r2SCAN predicts that a Zn atom (bonded to 4 O; 3.28 Å from the defect) at an O vacancy holding two H (charge 0; as two H on metals; the missing O was bonded to 1 In, 1 Ga and 1 Zn; nearest metals Zn at 1.9 Å, Ga at 1.9 Å, In at 2.3 Å, Zn at 3.4 Å and Zn at 3.5 Å) in amorphous multicomponent oxide with In, Ga and Zn cations in a mole ratio of 5:1:6 (remark: not checked against measurements; a learned potential made the glass; with the core hole its sign may differ) has an initial-state ΔBE(Zn 1s) vs. the Zn mean in the defect-free film of 0.43 eV and a Zn 1s binding energy shift without final-state effects, relative to the same atom in the absence of the defect of 0.00 eV.

r2SCAN predicts that a Zn atom (bonded to 4 O; 3.14 Å from the defect) at interstitial H (charge -1; as H on metal; nearest metals In at 1.8 Å, In at 2.0 Å, In at 2.9 Å, Zn at 3.0 Å and Zn at 3.0 Å) in amorphous multicomponent oxide with In, Ga and Zn cations in a mole ratio of 1:1:2 (remark: not checked against measurements; a learned potential made the glass; usually not the lowest form at this charge; includes a lasting rearrangement of the glass; without the cell's charged background, about 0.2 eV higher per unit of positive charge; with the core hole its sign may differ) has an initial-state ΔBE(Zn 1s) vs. the Zn mean in the defect-free film of -0.16 eV and a Zn 1s binding energy shift without final-state effects, relative to the same atom in the absence of the defect of 0.14 eV.

r2SCAN gives a Zn atom (bonded to 4 O; to 5 O without the defect; 3.68 Å from the defect) at an O vacancy (charge +2; the missing O was bonded to 3 In and 1 Zn; nearest metals In at 2.2 Å, In at 2.4 Å, Zn at 2.5 Å, In at 2.5 Å and Zn at 3.1 Å) in amorphous InGaZnO4 (remark: not checked against measurements; a learned potential made the glass; without the cell's charged background, about 0.2 eV higher per unit of positive charge; with the core hole its sign may differ) an initial-state ΔBE(Zn 1s) vs. the Zn mean in the defect-free film of 0.48 eV and a Zn 1s binding energy shift without final-state effects, relative to the same atom in the absence of the defect of 0.32 eV.

r2SCAN gives a Zn atom (bonded to 4 O; 3.80 Å from the defect) at an O vacancy (charge 0; the missing O was bonded to 1 In and 3 Zn; nearest metals Zn at 1.7 Å, In at 1.9 Å, Zn at 2.1 Å, Zn at 2.4 Å and Zn at 3.2 Å) in a-InZnO (In:Zn = 1:3) (remark: not checked against measurements; a learned potential made the glass; it may ionize in a larger cell; with the core hole its sign may differ) an initial-state ΔBE(Zn 1s) vs. the Zn mean in the defect-free film of -0.09 eV and a Zn 1s binding energy shift without final-state effects, relative to the same atom in the absence of the defect of 0.04 eV.

r2SCAN gives a Zn atom (bonded to 4 O; to 5 O without the defect; 2.74 Å from the defect) at an O vacancy (charge +2; the missing O was bonded to 2 In, 1 Ga and 1 Zn; nearest metals Ga at 2.3 Å, In at 2.3 Å, In at 2.5 Å, Zn at 2.7 Å and In at 3.6 Å) in amorphous In-Ga-Zn oxide (In:Ga:Zn = 4:1:1) (remark: not checked against measurements; a learned potential made the glass; includes a lasting rearrangement of the glass; without the cell's charged background, about 0.2 eV higher per unit of positive charge; with the core hole its sign may differ) an initial-state ΔBE(Zn 1s) vs. the Zn mean in the defect-free film of 0.39 eV and a Zn 1s binding energy shift without final-state effects, relative to the same atom in the absence of the defect of 0.32 eV.

r2SCAN predicts that a Zn atom (bonded to 4 O; 3.05 Å from the defect) (the lower in shift of 2 such) at an O vacancy holding two H (charge 0; as two H on metals; the missing O was bonded to 2 Ga and 1 Zn; nearest metals Ga at 1.9 Å, Zn at 1.9 Å, Ga at 2.2 Å, Ga at 2.8 Å and In at 3.6 Å) in amorphous multicomponent oxide with In, Ga and Zn cations in a mole ratio of 2:1:1 (remark: not checked against measurements; a learned potential made the glass; includes a lasting rearrangement of the glass; with the core hole its sign may differ) has an initial-state ΔBE(Zn 1s) vs. the Zn mean in the defect-free film of -0.28 eV and a Zn 1s binding energy shift without final-state effects, relative to the same atom in the absence of the defect of -0.05 eV.

r2SCAN predicts that a Zn atom (bonded to 4 O; 2.50 Å from the defect) at interstitial H (charge -1; as a hydroxyl; nearest metals Zn at 2.5 Å, Ga at 2.5 Å, Zn at 2.5 Å, In at 2.6 Å and In at 2.8 Å) in amorphous In-Ga-Zn oxide (In:Ga:Zn = 3:1:1) (remark: not checked against measurements; a learned potential made the glass; it may ionize in a larger cell; metals trap two of the electrons, and in HSE06 such forms are almost never as stable as charge +1; includes a lasting rearrangement of the glass; without the cell's charged background, about 0.2 eV higher per unit of positive charge; with the core hole its sign may differ) has an initial-state ΔBE(Zn 1s) vs. the Zn mean in the defect-free film of 0.43 eV and a Zn 1s binding energy shift without final-state effects, relative to the same atom in the absence of the defect of 0.30 eV.

r2SCAN gives a Zn atom (bonded to 4 O; 3.64 Å from the defect) at an O vacancy holding one H (charge -1; as H on metal; the missing O was bonded to 3 Ga; nearest metals Ga at 1.3 Å, Ga at 2.0 Å, Ga at 2.4 Å, Ga at 3.0 Å and Ga at 3.5 Å) in amorphous Ga-Zn oxide (Ga:Zn = 5:1) (remark: not checked against measurements; a learned potential made the glass; metals trap two of the electrons, and in HSE06 such forms are almost never as stable as charge +1; without the cell's charged background, about 0.2 eV higher per unit of positive charge; with the core hole its sign may differ) an initial-state ΔBE(Zn 1s) vs. the Zn mean in the defect-free film of -0.09 eV and a Zn 1s binding energy shift without final-state effects, relative to the same atom in the absence of the defect of -0.37 eV.

r2SCAN predicts that a Zn atom (bonded to 4 O; 3.49 Å from the defect) at an O vacancy holding two H (charge +2; as one H on metal and a hydroxyl; the missing O was bonded to 2 In and 2 Zn; nearest metals In at 2.0 Å, Zn at 2.1 Å, In at 2.7 Å, Zn at 3.3 Å and Zn at 3.4 Å) in a-InZnO (In:Zn = 2:1) (remark: not checked against measurements; a learned potential made the glass; without the cell's charged background, about 0.2 eV higher per unit of positive charge; with the core hole its sign may differ) has an initial-state ΔBE(Zn 1s) vs. the Zn mean in the defect-free film of 0.11 eV and a Zn 1s binding energy shift without final-state effects, relative to the same atom in the absence of the defect of -0.20 eV.

r2SCAN gives a Zn atom (bonded to 4 O; 3.99 Å from the defect) at an O vacancy holding one H (charge +1; as H on metal; the missing O was bonded to 3 Ga; nearest metals Ga at 1.7 Å, Ga at 1.9 Å, Ga at 2.0 Å, Zn at 3.5 Å and Zn at 3.5 Å) in amorphous In-Ga-Zn oxide (In:Ga:Zn = 1:3:2) (remark: not checked against measurements; a learned potential made the glass; without the cell's charged background, about 0.2 eV higher per unit of positive charge; with the core hole its sign may differ) an initial-state ΔBE(Zn 1s) vs. the Zn mean in the defect-free film of -0.17 eV and a Zn 1s binding energy shift without final-state effects, relative to the same atom in the absence of the defect of -0.05 eV.

r2SCAN predicts that a Zn atom (bonded to 4 O; 3.57 Å from the defect) at an O vacancy holding one H (charge -1; as H on metal; the missing O was bonded to 2 In and 1 Ga; nearest metals Ga at 1.8 Å, In at 2.2 Å, In at 2.4 Å, Ga at 3.4 Å and Zn at 3.5 Å) in amorphous In-Ga-Zn oxide (In:Ga:Zn = 3:1:2) (remark: not checked against measurements; a learned potential made the glass; it may ionize in a larger cell; metals trap two of the electrons, and in HSE06 such forms are almost never as stable as charge +1; without the cell's charged background, about 0.2 eV higher per unit of positive charge; with the core hole its sign may differ) has an initial-state ΔBE(Zn 1s) vs. the Zn mean in the defect-free film of -0.17 eV and a Zn 1s binding energy shift without final-state effects, relative to the same atom in the absence of the defect of -0.43 eV.

r2SCAN predicts that a Zn atom (bonded to 4 O; 2.11 Å from the defect) at interstitial H (charge -1; as a hydroxyl; nearest metals Zn at 2.1 Å, In at 2.5 Å, In at 2.5 Å, In at 2.6 Å and In at 3.2 Å) in amorphous In-Zn oxide (In:Zn = 5:1) (remark: not checked against measurements; a learned potential made the glass; it may ionize in a larger cell; metals trap two of the electrons, and in HSE06 such forms are almost never as stable as charge +1; without the cell's charged background, about 0.2 eV higher per unit of positive charge; with the core hole its sign may differ) has an initial-state ΔBE(Zn 1s) vs. the Zn mean in the defect-free film of 0.66 eV and a Zn 1s binding energy shift without final-state effects, relative to the same atom in the absence of the defect of 0.48 eV.

r2SCAN gives a Zn atom (bonded to 4 O; 3.91 Å from the defect) at an O vacancy (charge 0; the missing O was bonded to 1 In and 3 Zn; nearest metals Zn at 1.5 Å, Zn at 1.7 Å, Zn at 1.8 Å, In at 2.3 Å and Zn at 3.3 Å) in amorphous multicomponent oxide with In, Ga and Zn cations in a mole ratio of 1:1:4 (remark: not checked against measurements; a learned potential made the glass; with the core hole its sign may differ) an initial-state ΔBE(Zn 1s) vs. the Zn mean in the defect-free film of 0.33 eV and a Zn 1s binding energy shift without final-state effects, relative to the same atom in the absence of the defect of 0.18 eV.

r2SCAN gives a Zn atom (bonded to 4 O; 3.70 Å from the defect) at an O vacancy holding one H (charge -1; as H on metal; the missing O was bonded to 3 Ga; nearest metals Ga at 1.8 Å, Ga at 1.9 Å, Ga at 2.3 Å, Zn at 3.1 Å and Zn at 3.2 Å) in amorphous Ga-Zn oxide (Ga:Zn = 1:1) (remark: not checked against measurements; a learned potential made the glass; metals trap two of the electrons, and in HSE06 such forms are almost never as stable as charge +1; without the cell's charged background, about 0.2 eV higher per unit of positive charge; with the core hole its sign may differ) an initial-state ΔBE(Zn 1s) vs. the Zn mean in the defect-free film of 0.12 eV and a Zn 1s binding energy shift without final-state effects, relative to the same atom in the absence of the defect of -0.01 eV.

r2SCAN predicts that a Zn atom (bonded to 4 O; 3.92 Å from the defect) at an O vacancy holding one H (charge -1; as H on metal; the missing O was bonded to 1 In, 2 Ga and 1 Zn; nearest metals Zn at 1.5 Å, Ga at 1.8 Å, Ga at 2.1 Å, Zn at 2.6 Å and In at 3.6 Å) in amorphous multicomponent oxide with In, Ga and Zn cations in a mole ratio of 2:3:1 (remark: not checked against measurements; a learned potential made the glass; metals trap two of the electrons, and in HSE06 such forms are almost never as stable as charge +1; without the cell's charged background, about 0.2 eV higher per unit of positive charge; with the core hole its sign may differ) has an initial-state ΔBE(Zn 1s) vs. the Zn mean in the defect-free film of -0.06 eV and a Zn 1s binding energy shift without final-state effects, relative to the same atom in the absence of the defect of -0.23 eV.

r2SCAN gives a Zn atom (neighbours O at 2.03, 2.06, 2.08, 2.11 and 2.26 Å; nearest metal Zn at 2.98 Å) in amorphous Ga-Zn oxide (Ga:Zn = 2:1) (defect-free, quenched sample 2) (remark: not checked against measurements; a learned potential made the glass) an initial-state ΔBE(Zn 1s) vs. the Zn mean in the defect-free film of -0.20 eV.

r2SCAN predicts that a Zn atom (bonded to 3 O and 1 H; to 4 O without the defect; 1.71 Å from the defect) at an O vacancy holding two H (charge +2; as one H on metal and a hydroxyl; the missing O was bonded to 1 Ga and 3 Zn; nearest metals Zn at 1.8 Å, Zn at 1.9 Å, Zn at 2.1 Å, Ga at 2.4 Å and In at 3.4 Å) in amorphous multicomponent oxide with In, Ga and Zn cations in a mole ratio of 1:2:1 (remark: not checked against measurements; a learned potential made the glass; without the cell's charged background, about 0.2 eV higher per unit of positive charge; with the core hole its sign may differ) has an initial-state ΔBE(Zn 1s) vs. the Zn mean in the defect-free film of 0.42 eV and a Zn 1s binding energy shift without final-state effects, relative to the same atom in the absence of the defect of 0.64 eV.

r2SCAN gives a Zn atom (with a share of the trapped electrons; neighbours O at 1.96, 2.06 and 2.07 Å; nearest metal In at 2.62 Å; 2.63 Å from the defect) at interstitial H (charge -1; as a hydroxyl; nearest metals Zn at 2.3 Å, Zn at 2.6 Å, Zn at 2.6 Å, Zn at 2.6 Å and Zn at 2.7 Å) in a-InZnO (In:Zn = 1:2) (remark: not checked against measurements; a learned potential made the glass; it may ionize in a larger cell; metals trap two of the electrons, and in HSE06 such forms are almost never as stable as charge +1; without the cell's charged background, about 0.2 eV higher per unit of positive charge; with the core hole its sign may differ) an initial-state ΔBE(Zn 1s) vs. the Zn mean in the defect-free film of 0.68 eV and a Zn 1s binding energy shift without final-state effects, relative to the same atom in the absence of the defect of 0.54 eV.

r2SCAN predicts that a Zn atom (neighbours O at 1.93, 1.94, 2.00 and 2.05 Å; nearest metal Zn at 2.85 Å; 2.49 Å from the defect) at interstitial H (charge +1; as a hydroxyl; nearest metals Zn at 2.5 Å, Zn at 2.5 Å, Zn at 2.6 Å, Zn at 2.7 Å and Zn at 2.8 Å) in a-InZnO (In:Zn = 1:5) (remark: not checked against measurements; a learned potential made the glass; includes a lasting rearrangement of the glass; without the cell's charged background, about 0.2 eV higher per unit of positive charge; with the core hole its sign may differ) has an initial-state ΔBE(Zn 1s) vs. the Zn mean in the defect-free film of 0.27 eV and a Zn 1s binding energy shift without final-state effects, relative to the same atom in the absence of the defect of 0.18 eV.

r2SCAN predicts that a Zn atom (bonded to 5 O; to 4 O without the defect; 2.45 Å from the defect) at interstitial H (charge -1; as a hydroxyl; nearest metals Zn at 2.3 Å, Zn at 2.4 Å, Ga at 2.6 Å, Ga at 2.6 Å and Ga at 2.9 Å) in amorphous Ga-Zn oxide (Ga:Zn = 1:2) (remark: not checked against measurements; a learned potential made the glass; metals trap two of the electrons, and in HSE06 such forms are almost never as stable as charge +1; without the cell's charged background, about 0.2 eV higher per unit of positive charge; with the core hole its sign may differ) has an initial-state ΔBE(Zn 1s) vs. the Zn mean in the defect-free film of -0.20 eV and a Zn 1s binding energy shift without final-state effects, relative to the same atom in the absence of the defect of -0.47 eV.

r2SCAN predicts that a Zn atom (bonded to 5 O; 3.76 Å from the defect) at interstitial H (charge +1; as a hydroxyl; nearest metals Ga at 2.5 Å, In at 2.7 Å, Ga at 2.8 Å, In at 3.1 Å and Ga at 3.2 Å) in amorphous multicomponent oxide with In, Ga and Zn cations in a mole ratio of 1:4:1 (remark: not checked against measurements; a learned potential made the glass; without the cell's charged background, about 0.2 eV higher per unit of positive charge; with the core hole its sign may differ) has an initial-state ΔBE(Zn 1s) vs. the Zn mean in the defect-free film of 0.65 eV and a Zn 1s binding energy shift without final-state effects, relative to the same atom in the absence of the defect of 0.02 eV.

r2SCAN predicts that a Zn atom (bonded to 5 O; 2.55 Å from the defect) at interstitial H (charge -1; as a hydroxyl; nearest metals Zn at 2.3 Å, Zn at 2.5 Å, Zn at 2.7 Å, In at 2.7 Å and In at 2.8 Å) in amorphous multicomponent oxide with In, Ga and Zn cations in a mole ratio of 4:2:3 (remark: not checked against measurements; a learned potential made the glass; it may ionize in a larger cell; metals trap two of the electrons, and in HSE06 such forms are almost never as stable as charge +1; without the cell's charged background, about 0.2 eV higher per unit of positive charge; with the core hole its sign may differ) has an initial-state ΔBE(Zn 1s) vs. the Zn mean in the defect-free film of -0.01 eV and a Zn 1s binding energy shift without final-state effects, relative to the same atom in the absence of the defect of 0.48 eV.

r2SCAN gives a Zn atom (bonded to 5 O; to 4 O without the defect; 3.16 Å from the defect) at an O vacancy holding one H (charge -1; as H on metal; the missing O was bonded to 2 In and 2 Zn; nearest metals Zn at 1.9 Å, In at 1.9 Å, Zn at 2.3 Å, In at 2.6 Å and Zn at 3.7 Å) in amorphous multicomponent oxide with In, Ga and Zn cations in a mole ratio of 2:1:3 (remark: not checked against measurements; a learned potential made the glass; it may ionize in a larger cell; metals trap two of the electrons, and in HSE06 such forms are almost never as stable as charge +1; without the cell's charged background, about 0.2 eV higher per unit of positive charge; with the core hole its sign may differ) an initial-state ΔBE(Zn 1s) vs. the Zn mean in the defect-free film of -0.27 eV and a Zn 1s binding energy shift without final-state effects, relative to the same atom in the absence of the defect of 0.04 eV.

r2SCAN predicts that a Zn atom (bonded to 4 O; to 3 O without the defect; 2.91 Å from the defect) at interstitial H (charge -1; as a hydroxyl; nearest metals Zn at 2.4 Å, Zn at 2.4 Å, In at 2.6 Å, Zn at 2.7 Å and Zn at 2.7 Å) in amorphous multicomponent oxide with In, Ga and Zn cations in a mole ratio of 1:3:6 (remark: not checked against measurements; a learned potential made the glass; metals trap two of the electrons, and in HSE06 such forms are almost never as stable as charge +1; without the cell's charged background, about 0.2 eV higher per unit of positive charge; with the core hole its sign may differ) has an initial-state ΔBE(Zn 1s) vs. the Zn mean in the defect-free film of -0.25 eV and a Zn 1s binding energy shift without final-state effects, relative to the same atom in the absence of the defect of -0.96 eV.